Calculated properties

crystal, symmetry, method, result
Bi4MnSe7, C2/m, r²SCAN+rVV10, Mn–Se nearest-neighbor distance 2.58 Å; Bi–Se nearest-neighbor distance 2.75 Å
MnLa2O2Se2, P-4m2, r²SCAN shifted to the HSE06 gap, n_o(589 nm) 2.50; index of refraction for c-polarized light (589 nm) 2.39
MgZr6Zn5, Immm, r2SCAN, average Bader volume per Mg atom 6.5 Å3; average Bader volume per Zr atom 18.5 Å3; average Bader volume per Zn atom 21.8 Å3
AlRu5Sc6, Immm, r2SCAN, Sc–Ru nearest-neighbor distance 2.73 Å; Sc–Al nearest-neighbor distance 2.86 Å
TlAtO3, R3m, r²SCAN + spin-orbit coupling, valence-band spin splitting 650 meV; α (VB spin splitting) 2.3 eV Å; magnitude of the conduction-band spin splitting 1000 meV; spin-splitting coefficient α for conduction electrons 4.0 eV Å
GaAu6CuBa2, R-3m, r2SCAN, magnitude of the Cu quadrupole coupling constant 18.5 MHz; maximum copper nuclear quadrupole resonance (NQR) frequency 9.23 MHz; EFG V_zz (Ga) 5.76 ×10²¹ V/m²; (V_xx − V_yy)/V_zz at the Ga site 0.00; magnitude of the Ga quadrupole coupling constant 23.8 MHz; maximum gallium nuclear quadrupole resonance (NQR) frequency 11.9 MHz
Cu2La, P6/mmm, r2SCAN, 5d-projected local density of states at the Fermi level per eV per lanthanum atom 0.95; 4f-projected local density of states at the Fermi level per eV per lanthanum atom 0.11; 3d-projected local density of states at the Fermi level per eV per copper atom 0.063
AlGaCu2Se2S2, C2, r²SCAN shifted to the HSE06 gap, index of refraction at 589 nm for light polarized 9° from the c-axis 2.78; index of refraction at 589 nm approximately perpendicular to the bc-plane 2.81; index of refraction along b at a wavelength of 589 nm 2.82
Fe5Si3, Cmmm, r2SCAN, plasma frequency 2.42 eV; rms electron group velocity at E_F 3.12 ×10⁵ m/s; ρλ 27.7 ×10⁻¹⁶ Ω m²; smallest principal plasma frequency 0.85 eV; ħω_p (max) 3.46 eV; resistivity × MFP along the best axis 14.5 ×10⁻¹⁶ Ω m²
Ti6InSb, Amm2, r2SCAN, mean net atomic charge of Ti from Bader analysis 0.56 e; mean net atomic charge of In from Bader analysis -1.54 e; mean net atomic charge of Sb from Bader analysis -1.81 e
In2Pd4Sr3, C2/m, r2SCAN, bulk modulus K 58 GPa
Ba2SrNp3N8, R3m, r2SCAN, electron DOS effective mass 4.0 m_e; effective density of states in the conduction band at 300 K 2e+20 cm⁻³; energy of the next same-spin conduction band above the lowest conduction band 0.00 eV; energy distance to the bottom of the conduction band of opposite spin 0.16 eV; effective mass of a hole (m*_h) 11 m_e; m_dh* 14 m_e
Zn11Nd3, Immm, r2SCAN, interband contribution to ε_2 at 3 eV 14; interband contribution to ε_2 at 5 eV 7.3
HgBiCsBr6, P312, r²SCAN+rVV10, E_form -0.98 eV per atom
Ta3NbRu, C2/m, r2SCAN, reflectance at 450 nm 57 %; reflectance at 550 nm 61 %; reflectance at 633 nm 63 %; reflectance at 650 nm 63 %
Pt5PdY4, C2/m, r2SCAN, ratio of absorption cross-section to particle volume for a small sphere suspended in water at wavelengths of 400 to 700 nm 15 μm²/μm³; ratio of absorption cross-section to particle volume for a small sphere suspended in water at wavelengths of 700 to 1350 nm 6.6 μm²/μm³